Q: What does r2SCAN meta-GGA give for CaZnP₂ [#166]?
A: The D_calc is 3.50 g/cm³, the atomisation energy per atom is 2.91 eV/atom and the total DOS at the Fermi energy is 0.307 per eV per atom.

Task: estimate the r2SCAN meta-GGA result for KTh2V3O12 [C2/c].
Answer: D_calc 5.35 g/cm³, energy relative to the most stable decomposition products -32 meV/atom and atomisation energy per atom 6.50 eV/atom

Q: What does r²SCAN+rVV10 give for Rb₂BiInBr₆ [#2]?
A: The D_calc is 4.25 g/cm³ and the atomisation energy per atom is 2.86 eV/atom.

Q: What does r2SCAN meta-GGA give for KNa₇Be₄I₁₆ [#6]?
A: The D_calc is 3.61 g/cm³, the energy relative to the most stable decomposition products is 12 meV/atom and the atomisation energy per atom is 2.70 eV/atom.

Q: What does r2SCAN meta-GGA give for ThB₂C [#166]?
A: The D_calc is 8.89 g/cm³, the energy relative to the most stable decomposition products is -6 meV/atom, the atomisation energy per atom is 7.08 eV/atom and the total DOS at the Fermi energy is 0.17 per eV per atom.

Q: What does r2SCAN meta-GGA give for HoPd2Bi [Fm-3m]?
A: The D_calc is 12.04 g/cm³, the energy relative to the most stable decomposition products is 113 meV/atom and the total DOS at the Fermi energy is 0.26 per eV per atom.

Q: What does r²SCAN+rVV10 give for RaAg₂GeSe₄ [#23]?
A: The D_calc is 6.30 g/cm³, the energy relative to the most stable decomposition products is -19 meV/atom and the atomisation energy per atom is 3.68 eV/atom.

Measurements on K2PdBr4 (P4/mmm) find a density of 3.559 g/cm³.
Task: estimate the r2SCAN meta-GGA result for K2PdBr4 [P4/mmm].
Answer: D_calc 3.51 g/cm³, energy relative to the most stable decomposition products -27 meV/atom and atomisation energy per atom 2.94 eV/atom